Relaxed structures from a DFT study of interstitial Li at the As core of the 90° Shockley partial in GaAs (F-43m)

They can include metastable forms and reference structures, such as a clean host or a free molecule. Learned potentials proposed many of the starting structures, and made any amorphous part.

The defect in the dipole's cell (As288Ga288Li, charge +3), relaxed in r2SCAN:
577
Lattice="19.6274 -19.6999 0.0151 21.968 19.6999 -0.0305 0 0 16.0337" pbc="T T T"
Ga 22.727 -15.988 0.008
As 15.684 -13.531 0.008
As 22.625 -13.536 0.006
Ga 18.006 -12.707 0.009
As 10.984 -10.254 0.02
As 17.97 -10.249 0.008
As 24.879 -10.236 0.002
Ga 20.289 -9.434 0.006
As 20.32 -6.976 0.007
As 27.2 -6.992 0.005
Ga 22.637 -6.158 0.006
Ga 29.506 -6.214 0.025
Ga 8.601 -6.128 0.015
Ga 15.703 -6.145 0.002
As 29.568 -3.752 0.028
As 8.51 -3.666 0.017
As 15.823 -3.687 0
As 22.75 -3.696 0.004
Ga 3.816 -2.873 0.009
Ga 18.183 -2.872 0.005
Ga 25.069 -2.881 0.003
As 18.517 -0.426 0.004
Ga 1.118 0.422 0.006
As 35.455 2.821 0.005
As 21.135 2.874 -0.002
As 28.164 2.857 -0.015
As 14.35 3.001 -0.002
Ga 23.463 3.717 -0.004
Ga 37.769 3.714 -0.017
Ga 16.64 3.755 -0.001
As 30.601 6.123 0.032
As 16.708 6.188 0.008
As 23.577 6.167 -0.002
Ga 19.002 6.995 -0.001
Ga 25.903 6.981 0.003
Ga 32.948 6.961 0.001
As 12.134 9.412 -0.008
As 19.023 9.44 0.003
As 25.947 9.44 -0.002
Ga 14.431 10.205 0.029
Ga 21.32 10.266 -0.007
Ga 28.273 10.259 0.01
As 21.284 12.721 -0.012
As 28.25 12.724 -0.008
Ga 16.692 13.462 -0.01
Ga 23.587 13.542 -0.015
As 23.479 15.999 -0.026
Ga 18.856 16.796 -0.024
As 3.469 -0.418 0.059
Ga 7.896 0.426 0.07
Ga 30.61 3.655 0.127
As 14.407 12.644 0.07
Ga 31.879 -3.02 0.214
Ga 13.897 0.619 0.247
As 32.435 -0.628 0.725
Ga 11.621 0.618 1.335
As 34.73 -0.618 1.739
Ga 12.178 -6.064 1.948
As 12.235 -3.577 1.863
Ga 24.303 0.426 1.95
As 10.966 2.935 1.905
As 16.99 -16.816 2.007
Ga 19.293 -15.98 2.01
As 19.173 -13.531 2.01
As 26.045 -13.502 1.991
Ga 14.479 -12.742 2.014
Ga 21.477 -12.71 2.008
As 14.469 -10.262 2.009
As 21.439 -10.257 2.007
As 28.307 -10.257 1.994
Ga 30.616 -9.51 2.006
Ga 9.819 -9.396 2.029
Ga 16.804 -9.435 2.014
Ga 23.74 -9.434 2.009
As 30.608 -7.083 2.014
As 16.84 -6.966 2.02
As 23.765 -6.983 2.008
As 9.83 -6.905 2.015
Ga 19.176 -6.156 2.014
Ga 26.07 -6.182 2.006
As 5.026 -3.676 2.022
As 19.298 -3.694 2.02
As 26.158 -3.723 2.006
Ga 35.11 -3.039 2.006
Ga 21.634 -2.862 2.008
Ga 28.461 -2.948 2.024
Ga 14.671 -2.825 1.984
As 28.788 -0.488 1.966
As 21.953 -0.412 1.988
Ga 17.48 0.429 2.025
Ga 39.287 0.434 1.964
As 4.239 2.874 1.998
As 17.711 2.878 2.006
As 24.622 2.872 1.989
Ga 34.17 3.582 2.008
Ga 20.018 3.707 2.005
Ga 26.979 3.687 2.046
Ga 6.49 3.763 1.962
Ga 13.212 3.825 1.98
As 27.087 6.147 1.999
As 34.106 6.077 1.994
As 13.268 6.24 2.007
As 20.125 6.159 2.004
Ga 8.702 7.014 1.952
Ga 15.575 6.987 2.013
Ga 22.432 6.993 2.004
Ga 29.435 6.95 2.049
As 15.581 9.421 2.028
As 22.471 9.448 2
As 29.462 9.433 2.014
Ga 17.872 10.241 2.009
Ga 24.785 10.271 2
As 17.835 12.689 2.006
As 24.763 12.731 1.993
Ga 20.12 13.523 1.994
Ga 27.08 13.562 1.999
As 20.011 15.978 1.981
Ga 22.292 16.814 1.977
As 21.979 19.272 1.976
Ga 32.893 -6.305 2.116
Ga 7.346 -2.811 2.059
As 15.176 -0.405 2.067
Ga 4.639 0.431 2.056
As 32.857 -3.872 2.239
As 7.028 -0.355 2.199
As 31.72 2.768 2.15
Ga 31.035 0.394 2.454
As 11.757 -0.37 3.672
Ga 11.171 -2.77 3.919
As 38.089 -0.43 3.907
Ga 27.635 0.398 3.915
Ga 35.705 0.417 3.874
Ga 9.858 3.813 3.937
As 9.846 6.238 3.95
As 20.443 -16.822 4.014
Ga 22.73 -15.985 4.015
As 15.681 -13.541 4.012
As 22.618 -13.539 4.013
Ga 18.004 -12.715 4.012
Ga 24.908 -12.717 4.009
As 10.984 -10.264 4.025
As 17.973 -10.258 4.013
As 24.865 -10.274 4.011
Ga 27.16 -9.479 4.002
Ga 13.308 -9.392 4.005
Ga 20.291 -9.44 4.012
As 20.326 -6.983 4.012
As 27.157 -7.046 4.01
As 13.325 -6.903 3.985
Ga 29.467 -6.34 4.017
Ga 22.638 -6.157 4.011
Ga 15.681 -6.116 4.021
Ga 8.673 -6.02 4.025
As 29.461 -3.924 4.009
As 36.241 -3.768 4.029
As 22.753 -3.7 4.008
As 15.774 -3.647 4.032
As 8.695 -3.509 4.027
Ga 3.791 -2.885 4.015
Ga 18.154 -2.853 4.019
Ga 25.066 -2.881 4.006
As 3.458 -0.428 4.015
As 25.336 -0.426 3.979
Ga 1.134 0.427 3.991
Ga 20.855 0.426 4.021
As 28.152 2.82 4.032
As 14.29 2.884 3.967
As 21.146 2.875 4.005
As 35.426 2.858 3.992
As 7.575 2.992 3.987
Ga 16.587 3.697 4.007
Ga 23.476 3.71 4.002
Ga 37.764 3.704 3.974
As 16.682 6.147 4.016
As 23.591 6.168 4.001
Ga 32.945 6.946 4.008
Ga 12.138 7.021 4.009
Ga 18.982 6.968 4.008
Ga 25.919 6.991 4.005
As 12.129 9.446 4.014
As 19.012 9.418 4.008
As 25.969 9.458 3.999
Ga 14.44 10.196 4.04
Ga 21.31 10.253 4.005
Ga 28.299 10.298 4.01
As 21.275 12.708 3.998
As 28.306 12.781 3.997
Ga 16.692 13.481 4.018
Ga 23.576 13.531 3.994
As 23.461 15.986 3.983
Ga 18.857 16.817 3.977
As 18.5 -0.407 4.067
Ga 14.059 0.421 4.061
Ga 30.574 3.618 4.137
As 30.599 6.1 4.073
As 14.424 12.625 4.079
Ga 31.67 -3.047 4.241
Ga 8.052 0.609 4.26
As 31.153 -0.641 4.77
Ga 10.323 0.612 5.354
As 28.85 -0.627 5.766
As 34.785 -0.481 5.92
Ga 39.258 0.423 5.922
As 10.944 2.931 5.917
As 16.968 -16.823 6.011
Ga 19.278 -15.99 6.016
As 19.164 -13.538 6.02
As 26.045 -13.501 6.025
Ga 14.515 -12.7 6.016
Ga 21.47 -12.719 6.019
As 21.432 -10.265 6.019
As 28.309 -10.257 6.007
As 14.488 -10.234 6.006
Ga 30.611 -9.484 6.035
Ga 9.819 -9.4 6.028
Ga 16.819 -9.424 6.015
Ga 23.733 -9.444 6.013
As 30.605 -7.055 6.043
As 16.854 -6.964 6.011
As 23.754 -6.995 6.016
As 9.83 -6.909 6.027
Ga 19.186 -6.153 6.014
Ga 26.058 -6.207 6.015
Ga 12.175 -6.064 6.008
As 26.124 -3.76 6.016
As 5.005 -3.701 6.012
As 19.309 -3.695 6.012
As 12.227 -3.572 6.005
Ga 28.422 -3.032 5.991
Ga 21.644 -2.865 6.013
Ga 35.083 -2.946 6.015
Ga 7.317 -2.833 6.013
As 21.968 -0.416 6.018
Ga 4.488 0.435 6.038
Ga 24.289 0.44 6
As 4.236 2.886 6.006
As 17.694 2.869 6.014
As 24.613 2.883 6.009
Ga 13.234 3.73 5.976
Ga 20.012 3.696 6.008
Ga 26.967 3.702 6.001
Ga 34.243 3.694 6.032
Ga 6.5 3.764 6.018
As 13.257 6.171 5.997
As 20.121 6.152 6.011
As 27.076 6.16 6.012
As 34.16 6.154 6.007
Ga 8.708 7.008 5.97
Ga 15.556 6.966 6.021
Ga 22.432 6.982 6.005
Ga 29.418 6.974 6.046
As 15.576 9.405 6.04
As 22.469 9.438 6.006
As 29.457 9.449 6.02
Ga 17.87 10.223 6.012
Ga 24.784 10.257 6.003
As 17.842 12.669 6.009
As 24.755 12.717 5.997
Ga 20.12 13.529 6
Ga 27.071 13.542 5.994
As 20.011 15.987 5.985
Ga 22.293 16.823 5.986
As 21.984 19.283 5.958
Ga 32.9 -6.292 6.093
Ga 14.637 -2.794 6.058
As 6.784 -0.413 6.098
Ga 17.328 0.428 6.07
As 31.915 2.825 6.147
As 32.87 -3.857 6.17
As 14.931 -0.342 6.197
Ga 32.559 0.443 6.451
As 10.191 -0.399 7.677
Ga 10.829 -2.796 7.92
As 25.496 -0.423 7.938
Ga 27.888 0.414 7.893
Ga 35.94 0.39 7.875
Ga 9.872 3.781 7.935
As 20.438 -16.823 8.021
Ga 22.727 -15.988 8.025
As 15.685 -13.529 8.023
As 22.625 -13.535 8.023
Ga 18.006 -12.706 8.026
Ga 24.906 -12.676 8.018
As 10.984 -10.253 8.035
As 17.972 -10.248 8.024
As 24.879 -10.235 8.019
Ga 13.317 -9.418 8.013
Ga 20.29 -9.432 8.023
Ga 27.182 -9.438 8.01
As 20.323 -6.974 8.024
As 27.201 -6.99 8.02
As 13.355 -6.944 7.992
Ga 22.64 -6.154 8.021
Ga 29.505 -6.204 8.039
Ga 8.601 -6.127 8.031
Ga 15.703 -6.145 8.019
As 36.233 -3.795 8.001
As 8.51 -3.665 8.034
As 15.824 -3.686 8.017
As 22.758 -3.692 8.02
As 29.563 -3.745 8.033
Ga 3.816 -2.872 8.026
Ga 18.184 -2.872 8.022
Ga 25.077 -2.867 8.012
As 18.518 -0.425 8.021
As 38.237 -0.438 7.959
Ga 1.118 0.423 8.023
Ga 20.842 0.428 8.004
As 35.456 2.826 8.011
As 7.626 2.89 8.001
As 21.137 2.874 8.015
As 28.19 2.852 7.974
As 14.35 3.001 8.014
Ga 23.466 3.714 8.008
Ga 37.766 3.715 7.998
Ga 16.64 3.755 8.016
As 30.605 6.108 8.041
As 9.84 6.21 7.969
As 16.707 6.188 8.024
As 23.579 6.167 8.014
Ga 12.139 6.984 7.999
Ga 19.002 6.995 8.016
Ga 25.907 6.98 8.014
Ga 32.944 6.961 8.01
As 12.134 9.413 8.009
As 19.023 9.44 8.02
As 25.948 9.439 8.014
Ga 14.431 10.205 8.044
Ga 21.32 10.267 8.01
Ga 28.273 10.262 8.022
As 21.284 12.721 8.005
As 28.25 12.726 8.008
Ga 16.691 13.463 8.006
Ga 23.587 13.542 8.002
As 23.479 15.999 7.991
Ga 18.855 16.797 7.992
As 3.469 -0.418 8.076
Ga 7.896 0.426 8.086
Ga 30.591 3.627 8.089
As 14.407 12.643 8.084
Ga 31.874 -3.018 8.228
Ga 13.897 0.619 8.263
As 32.439 -0.627 8.733
Ga 11.621 0.618 9.352
As 34.732 -0.619 9.75
As 12.235 -3.576 9.88
Ga 24.314 0.425 9.944
As 10.966 2.936 9.922
As 16.991 -16.816 10.021
Ga 19.294 -15.98 10.027
As 19.174 -13.53 10.026
As 26.045 -13.502 10.008
Ga 14.481 -12.741 10.028
Ga 21.477 -12.709 10.024
As 14.47 -10.26 10.024
As 21.44 -10.257 10.024
As 28.307 -10.256 10.011
Ga 30.616 -9.508 10.023
Ga 9.82 -9.394 10.042
Ga 16.805 -9.434 10.03
Ga 23.741 -9.433 10.025
As 30.607 -7.081 10.028
As 16.841 -6.966 10.036
As 23.767 -6.981 10.024
As 9.83 -6.904 10.031
Ga 19.177 -6.155 10.03
Ga 26.071 -6.179 10.021
Ga 12.178 -6.063 9.964
As 5.026 -3.676 10.039
As 19.301 -3.693 10.036
As 26.161 -3.72 10.017
Ga 35.113 -3.039 10.021
Ga 21.637 -2.861 10.02
Ga 28.463 -2.939 10.029
Ga 14.671 -2.824 10.001
As 28.792 -0.478 9.958
As 21.96 -0.411 10.001
Ga 17.48 0.43 10.04
Ga 39.287 0.434 9.978
As 4.239 2.875 10.014
As 17.711 2.879 10.022
As 24.625 2.872 10.005
Ga 34.174 3.583 10.011
Ga 20.018 3.708 10.019
Ga 26.984 3.686 9.967
Ga 6.49 3.763 9.979
Ga 13.212 3.825 9.997
As 27.087 6.147 10.016
As 34.108 6.078 10.004
As 13.268 6.24 10.024
As 20.125 6.159 10.02
Ga 8.702 7.014 9.969
Ga 15.575 6.987 10.03
Ga 22.432 6.993 10.017
Ga 29.434 6.956 10.039
As 15.581 9.421 10.044
As 22.471 9.448 10.016
As 29.462 9.437 10.026
Ga 17.872 10.241 10.025
Ga 24.785 10.271 10.015
As 17.835 12.688 10.022
As 24.763 12.731 10.01
Ga 20.121 13.523 10.011
Ga 27.08 13.562 10.015
As 20.011 15.978 9.996
Ga 22.292 16.814 9.993
As 21.979 19.272 9.992
Ga 32.894 -6.31 10.131
Ga 7.346 -2.811 10.076
As 15.175 -0.405 10.084
Ga 4.64 0.431 10.072
As 31.724 2.765 10.133
As 32.861 -3.877 10.247
As 7.029 -0.355 10.215
Ga 31.038 0.392 10.457
As 11.757 -0.37 11.689
Ga 11.17 -2.77 11.936
As 38.09 -0.431 11.922
Ga 27.624 0.389 11.895
Ga 35.706 0.411 11.883
As 20.443 -16.822 12.03
Ga 22.73 -15.985 12.032
As 15.682 -13.541 12.028
As 22.619 -13.539 12.03
Ga 18.005 -12.715 12.029
Ga 24.908 -12.717 12.026
As 10.987 -10.257 12.041
As 17.973 -10.258 12.029
As 24.865 -10.273 12.027
Ga 27.16 -9.479 12.019
Ga 13.311 -9.389 12.021
Ga 20.292 -9.44 12.029
As 20.326 -6.983 12.029
As 27.157 -7.045 12.026
As 13.326 -6.901 12.002
Ga 29.468 -6.342 12.032
Ga 22.638 -6.157 12.026
Ga 15.682 -6.115 12.037
Ga 8.673 -6.021 12.042
As 29.461 -3.92 12.019
As 36.243 -3.769 12.044
As 22.752 -3.7 12.023
As 15.774 -3.646 12.048
As 8.694 -3.51 12.044
Ga 3.791 -2.885 12.032
Ga 18.155 -2.853 12.035
Ga 25.066 -2.883 12.015
As 3.458 -0.428 12.031
As 25.327 -0.425 11.99
Ga 1.134 0.427 12.008
Ga 20.855 0.426 12.032
As 28.138 2.846 12.022
As 14.29 2.884 11.984
As 21.146 2.875 12.02
As 35.43 2.854 11.995
As 7.575 2.992 12.004
Ga 16.586 3.697 12.023
Ga 23.475 3.712 12.01
Ga 37.771 3.704 11.989
Ga 9.858 3.813 11.954
As 16.682 6.147 12.033
As 9.846 6.238 11.966
As 23.59 6.169 12.017
Ga 12.138 7.021 12.025
Ga 18.982 6.968 12.024
Ga 25.917 6.991 12.016
Ga 32.958 6.956 12.015
As 12.129 9.446 12.03
As 19.012 9.418 12.024
As 25.968 9.458 12.016
Ga 21.309 10.253 12.021
Ga 28.299 10.297 12.024
As 21.275 12.708 12.015
As 28.306 12.78 12.013
Ga 16.693 13.479 12.034
Ga 23.576 13.53 12.011
As 23.461 15.986 12
Ga 18.859 16.816 11.993
As 18.501 -0.407 12.082
Ga 14.059 0.422 12.078
Ga 30.607 3.682 12.084
As 30.601 6.139 12.081
Ga 14.44 10.194 12.057
As 14.425 12.623 12.096
Ga 31.679 -3.069 12.252
Ga 8.052 0.609 12.277
As 31.16 -0.65 12.781
Ga 10.324 0.612 13.372
As 28.834 -0.66 13.771
As 34.795 -0.484 13.934
Ga 39.258 0.422 13.938
As 10.944 2.931 13.934
As 16.968 -16.825 14.029
Ga 19.279 -15.991 14.033
As 19.163 -13.539 14.037
As 26.045 -13.501 14.042
Ga 14.518 -12.701 14.033
Ga 21.469 -12.72 14.036
As 21.431 -10.266 14.036
As 28.309 -10.257 14.024
As 14.487 -10.235 14.022
Ga 9.82 -9.4 14.046
Ga 16.819 -9.425 14.032
Ga 23.732 -9.446 14.03
As 16.853 -6.965 14.028
As 23.751 -6.997 14.033
As 9.83 -6.909 14.044
Ga 19.186 -6.154 14.031
Ga 26.055 -6.213 14.032
Ga 12.175 -6.064 14.026
As 26.112 -3.763 14.033
As 5.005 -3.702 14.029
As 19.307 -3.696 14.028
As 12.227 -3.572 14.022
Ga 28.42 -3.087 14.021
Ga 35.087 -2.953 14.031
Ga 21.642 -2.867 14.028
Ga 7.317 -2.834 14.03
As 21.961 -0.417 14.033
Ga 24.278 0.442 14.008
Li 29.512 1.828 14.017
As 4.236 2.886 14.023
As 17.694 2.869 14.031
As 24.602 2.883 14.025
Ga 13.234 3.729 13.993
Ga 20.012 3.696 14.023
Ga 26.944 3.716 14.017
Ga 34.295 3.701 14.044
Ga 6.5 3.764 14.036
As 13.257 6.172 14.014
As 20.121 6.152 14.027
As 27.073 6.167 14.03
As 34.157 6.155 14.024
Ga 8.708 7.008 13.987
Ga 15.556 6.966 14.038
Ga 22.43 6.982 14.021
As 22.469 9.438 14.023
As 29.457 9.452 14.038
Ga 17.87 10.223 14.029
Ga 24.784 10.257 14.02
As 17.842 12.668 14.026
As 24.755 12.717 14.014
Ga 20.12 13.528 14.017
Ga 27.071 13.54 14.012
As 20.011 15.987 14.002
Ga 22.293 16.823 14.002
As 21.984 19.283 13.975
Ga 30.611 -9.485 14.051
As 30.606 -7.055 14.059
Ga 32.903 -6.297 14.111
Ga 14.637 -2.794 14.075
As 6.784 -0.414 14.114
Ga 4.488 0.435 14.054
Ga 17.328 0.428 14.086
Ga 29.415 6.979 14.067
As 15.576 9.405 14.058
As 32.873 -3.86 14.189
As 14.931 -0.342 14.214
As 31.925 2.842 14.172
Ga 32.577 0.429 14.476
As 10.19 -0.4 15.695
Ga 10.828 -2.797 15.937
Ga 35.942 0.385 15.896
As 20.438 -16.824 16.038
Ga 24.906 -12.677 16.035
Ga 13.318 -9.419 16.032
Ga 27.182 -9.44 16.028
As 13.354 -6.945 16.009
As 36.233 -3.795 16.02
As 25.456 -0.431 15.959
As 38.239 -0.439 15.977
Ga 20.841 0.428 16.022
Ga 27.82 0.389 15.976
As 7.626 2.89 16.018
Ga 9.872 3.781 15.952
As 9.84 6.21 15.986
Ga 12.139 6.984 16.016
